{"compound": "α-cristobalite SiO2(101) surface with 4.9 Si-H groups per nm²", "system": "reaction Si-H* + MoCl5 → Si-MoCl4* + HCl, 1.63 nm² cell, gas at 10 Pa", "method": "transition-state theory on optB88-vdW//r2SCAN+rVV10", "remark": "r2SCAN+rVV10 missed its lab check on sticking probabilities; with estimated vibrations", "base-10 logarithm of the unimolecular rate constant from the adsorbed state in s⁻¹ at 250 °C": -1.0}